crystal	symmetry	case	functional	remark	result	observed
rhombohedral indium monosulfide	R-3m	+3% shear strain between [11-20] and [0001]	HSE06+D3	-	average nearest-neighbor distance 2.516 Å; shortest S–X distance (X in the first shell) 2.516 Å; d_max from S to its first coordination shell 2.517 Å	-
hexagonal CsLaO2	P63/mmc	on the lattice of FrLaO2	HSE06	-	average nearest-neighbor distance 2.660 Å; average nearest-neighbor distance at the 6-coordinate Cs site 3.192 Å	-
rhombohedral FrKF2	R-3m	-	PBEsol	-	Hill-averaged shear modulus G_H 13.41 GPa; E_Hill 34.56 GPa; elastic stiffness constant C11 43.98 GPa; elastic stiffness constant C12 17.81 GPa; elastic stiffness constant C13 20.06 GPa	-
tetragonal CaRhCoP2	I-4m2	-	PBEsol	-	elastic stiffness constant C13 87.17 GPa; elastic stiffness constant C33 237.2 GPa; elastic stiffness constant C44 90.26 GPa; maximum spin magnetic moment on a single atom 0.451 Bohr magnetons; Poisson's ratio (Voigt–Reuss–Hill average) 0.246; longitudinal wave speed c_L in a polycrystal 6.229 km s⁻¹	-
tetragonal K2RuClBr5	I4mm	-	r2SCAN	doubtful: it relaxed to a cell whose proportions differ from the given one's by over 8%	net magnetic moment μ 0.2 μB per atom	-
BaSr2CaTe4	Cmmm	-	PET-OMat-S (machine-learned potential)	-	average volume per atom 38 Å^3/atom	-
trigonal MgZn2S3	P3m1	-	PET-MAD-S 1.6 (machine-learned potential)	-	formation energy per atom -1.2 eV/atom	-
rock salt strontium oxide	Fm-3m	+1% uniaxial strain along [110]	DD-PBE0	-	calculated smallest valence-to-conduction band gap at the same k-point 5.655 eV	unstrained SrO (NaCl type, Fm-3m): smallest direct gap 5.79 eV (single crystal, 2 K, direct gap at X point)